Simulation summary

gaseous Zr(NHMe)(NMe2)3⁻ (doublet, anion of: tris(dimethylamido)(methylamido)zirconium) was studied in ωB97X-D3(BJ) (remark: the ion is at best metastable), where its lowest Hirshfeld spin population (N$_{α}$ − N$_{β}$) of one dimethylamido ligand equals 0.05 and its highest Hirshfeld spin population of any NMe2 group equals 0.10.